PET-MAD-S 1.6+D3(BJ) (machine-learned potential) gives AgBaTeF in P4/nmm an enthalpy of formation of -2.24 eV per atom.
LAK gives Al5BN6 in P3m1 an enthalpy of formation of -1.39 eV per atom.
Measurements on BN (P63mc) find a formation enthalpy of -262 kJ/mol, or -1.36 eV/atom (w-BN (wurtzitic), 298 K, derived from measured w-BN to h-BN transformation enthalpy, differential scanning calorimetry). DFT-LDA predicts that w-BN in P63mc has an enthalpy of formation of -1.55 eV per atom.
DFT-LDA gives VInP2Br2 in P-6m2 an enthalpy of formation of -0.46 eV per atom.
DFT (PBE) predicts that CoCs3Ge4 in Pmmn has an enthalpy of formation of -0.06 eV per atom.
DFT (PBE) gives FeZrC4 in I4/mmm an enthalpy of formation of 0.72 eV per atom.
DFT (r2SCAN) predicts that BiInCu4 in P-6m2 has an enthalpy of formation of 0.27 eV per atom.
PET-OMAD-S (machine-learned potential) gives SnTa2S6 in C2/m (remark: doubtful: it includes the strain energy of another functional's geometry) an enthalpy of formation of -0.83 eV per atom.
DFT (r2SCAN) predicts that SnZr2HfO8 in C222 has an enthalpy of formation of -3.30 eV per atom.
SevenNet-l3i5 (machine-learned potential) predicts that SnWS4 in P-6m2 (remark: doubtful: it includes the strain energy of another functional's geometry) has an enthalpy of formation of -0.37 eV per atom.
rVV10 predicts that ordered Sn0.5Ge0.5Se in Pmn2_1 has an enthalpy of formation of -0.36 eV per atom.
PET-OMat-S+D3(BJ) (machine-learned potential) gives PtZrS4 in C2/m an enthalpy of formation of -0.97 eV per atom.